Calculated properties

ordered Sn0.75Ge0.25 (#15) (-3.6% (001) biaxial strain) was studied in GGA-PBEsol (remark: doubtful), where its strain energy equals 19.23 meV atom⁻¹.
Within PET-OMAD-S (machine-learned potential), the Ag-Cu-Al compound AgCuAl6 (#123) (+1.6% biaxial strain parallel to (001), zero out-of-plane strain) is found to have a strain energy of 3.789 meV atom⁻¹ and an avg. in-plane stress (+ = tension) of 2.296 GPa.
Within rev-vdW-DF2, ScGe2SbTe5 (P3m1) (+2% biaxial strain in the (0001) plane, other dimensions held) is found to have a strain energy of 7.274 meV atom⁻¹ and an avg. in-plane stress (+ = tension) of 1.875 GPa.
Within PET-OMat-S (machine-learned potential), lanthanum nickel mercury silicide (LaNiHgSi) (#65) (-1% (001) biaxial strain) is found to have a strain energy of 1.801 meV atom⁻¹ and an avg. in-plane stress (+ = tension) of -1.440 GPa.
the Fe-Pd-Pt compound FePd2Pt (#47) (uniaxial [010] strain of +0.8%) was studied in EAM (force field), where its strain energy equals 0.323 meV atom⁻¹ and its σ_uniaxial (tensile > 0) equals 0.942 GPa.
tungsten rhenium oxide (WReO6) (#51) (uniaxially strained by +3% along [100], zero transverse strain) was studied in GGA-PBEsol (remark: doubtful), where its strain energy equals 15.26 meV atom⁻¹.
Within MACE-MPA-0+D3(BJ) (machine-learned potential), ordered MoS0.5Se1.5 (#10) (strained +1.5% in shear between [010] and [001]) is found to have a strain energy of 0.158 meV atom⁻¹ and a stress in shear of 0.170 GPa.
Within PET-OMat-S (machine-learned potential), the Mg-Mo-Al compound MgMo4Al (#12) (+2.4% (001) biaxial strain) is found to have a strain energy of 12.06 meV atom⁻¹ and an avg. in-plane stress (+ = tension) of 4.858 GPa.
the Ru-Ni-Al compound RuNiAl2 (#123) (uniaxially strained by +3.6% along [001], zero transverse strain) was studied in PET-OMat-S (machine-learned potential), where its strain energy equals 13.95 meV atom⁻¹ and its σ_uniaxial (tensile > 0) equals 9.131 GPa.
Co1 Ge1 Ni3 Si3 (#6) (-1% (001) biaxial strain) was studied in MACE-MPA-0 (machine-learned potential), where its strain energy equals 1.985 meV atom⁻¹ and its avg. in-plane stress (+ = tension) equals -2.628 GPa.
LiMgAs (F-43m) (+0.75% uniaxial strain along [001]) was studied in MS2, where its strain energy equals 0.277 meV atom⁻¹ and its σ_uniaxial (tensile > 0) equals 0.681 GPa.
strontium zirconium titanium oxide (Sr3ZrTi2O9) (#123) (+2.4% biaxial strain parallel to (001), zero out-of-plane strain) was studied in MACE-MPA-0 (machine-learned potential), where its strain energy equals 17.39 meV atom⁻¹ and its avg. in-plane stress (+ = tension) equals 8.289 GPa.
Within LDA, As1 Ga1 In1 Sb1 (#25) (+0.75% (010) biaxial strain) is found to have a strain energy of 1.112 meV atom⁻¹ and an avg. in-plane stress (+ = tension) of 0.844 GPa.
Ga3AlAs4 (P3m1) (+3.6% uniaxial strain along [0001]) was studied in rev-vdW-DF2, where its strain energy equals 11.57 meV atom⁻¹ and its σ_uniaxial (tensile > 0) equals 4.199 GPa.
rutile MgF2 (P42/mnm) (-0.5% biaxial strain in the (001) plane) was studied in PBE+D3(BJ), where its strain energy equals 0.558 meV atom⁻¹ and its avg. in-plane stress (+ = tension) equals -0.926 GPa.
Within SevenNet-l3i5 (machine-learned potential), an atomically thin sheet of Al1 Se2 Ta1 Te2 (+3% uniaxial strain along the shortest lattice vector) (remark: doubtful: it relaxed to a cell whose proportions differ from the given one's by over 8%) is found to have a strain energy of 3.499 meV atom⁻¹ and a uniaxial stress (tension positive) of 0.895 N/m.
alpha-PbO (#129) (+0.75% (001) biaxial strain) was studied in rev-vdW-DF2, where its strain energy equals 0.682 meV atom⁻¹ and its avg. in-plane stress (+ = tension) equals 0.764 GPa.
Within PET-OMat-S (machine-learned potential), half-Heusler ErNiSb (F-43m) (-1.5% biaxial strain in the (001) plane) is found to have a strain energy of 6.547 meV atom⁻¹ and an avg. in-plane stress (+ = tension) of -3.509 GPa.
Within GGA-PBEsol, an atomically thin sheet of S1 Se1 Sn1 Zn1 (uniaxial ΔL/L_0 = -2% along the in-plane direction orthogonal to a shortest lattice vector) is found to have a strain energy of 0.526 meV atom⁻¹ and a uniaxial stress (tension positive) of -0.156 N/m.
Within rev-vdW-DF2, an atomically thin sheet of copper tungsten sulfide (Cu2WS4) (+1% in-plane biaxial strain) is found to have a strain energy of 1.580 meV atom⁻¹ and an avg. in-plane σ_2D (tension > 0) of 0.588 N/m.
Within LDA, Hf1 S1 Se1 (#156) (uniaxial [1-100] strain of +1.5%) is found to have a strain energy of 1.691 meV atom⁻¹ and a σ_uniaxial (tensile > 0) of 1.940 GPa.
ordered WS0.5Se1.5 (#156) (+1.5% biaxial strain parallel to (0001), zero out-of-plane strain) was studied in GFN1-xTB (tight binding), where its strain energy equals 5.389 meV atom⁻¹ and its avg. in-plane stress (+ = tension) equals 3.041 GPa.
Ga3 In1 Se3 Te1 (#156) (+1.5% biaxial strain parallel to (0001), zero out-of-plane strain) was studied in PBE+D3(BJ), where its strain energy equals 3.411 meV atom⁻¹ and its avg. in-plane stress (+ = tension) equals 1.388 GPa.
Within PBEsol0, rubidium molybdenum oxide (Rb2MoO4) (#12) (uniaxial [100] strain of +0.75%) (remark: doubtful: it includes the strain energy of another functional's geometry) is found to have a strain energy of 0.199 meV atom⁻¹.
Within PET-OMat-S (machine-learned potential), Cr3Si-type V3Pt (uniaxially strained by +3% along [001], zero transverse strain) is found to have a strain energy of 13.60 meV atom⁻¹ and a σ_uniaxial (tensile > 0) of 10.17 GPa.
beta-Y2Si2O7 (C2/m) (+0.8% uniaxial strain along [001]) was studied in GGA-PBE, where its strain energy equals 0.278 meV atom⁻¹ and its σ_uniaxial (tensile > 0) equals 0.963 GPa.
the Co-Pd compound Co2Pd (#71) (+3% (001) biaxial strain) was studied in SevenNet-0 (machine-learned potential) (remark: doubtful: it relaxed to a cell whose proportions differ from the given one's by over 8%), where its strain energy equals 16.57 meV atom⁻¹ and its avg. in-plane stress (+ = tension) equals 6.775 GPa.
Mg3Cd4SeTe6 (Cm) (-2% biaxial strain in the (001) plane) was studied in PBEsol+D3, where its strain energy equals 3.357 meV atom⁻¹ and its avg. in-plane stress (+ = tension) equals -0.894 GPa.
Within PET-OMat-S (machine-learned potential), NaNbO3 (Amm2) (-2% uniaxial strain along [010]) is found to have a strain energy of 2.735 meV atom⁻¹ and a σ_uniaxial (tensile > 0) of -3.343 GPa.
Within vdW-DF-C09, the Mn-Ir-Pt compound Mn6IrPt (#187) (+1.5% (0001) biaxial strain) (remark: doubtful: it includes the strain energy of another functional's geometry) is found to have a strain energy of 22.58 meV atom⁻¹.
ordered Al2S1.5Se1.5 (#10) (uniaxial [100] strain of +1.5%) was studied in PBE+D3(BJ), where its strain energy equals 1.706 meV atom⁻¹ and its σ_uniaxial (tensile > 0) equals 1.867 GPa.
Within GGA-PBEsol, barium titanium tin oxide (Ba2TiSnO6) (#123) (-0.75% (001) biaxial strain) is found to have a strain energy of 1.785 meV atom⁻¹ and an avg. in-plane stress (+ = tension) of -2.620 GPa.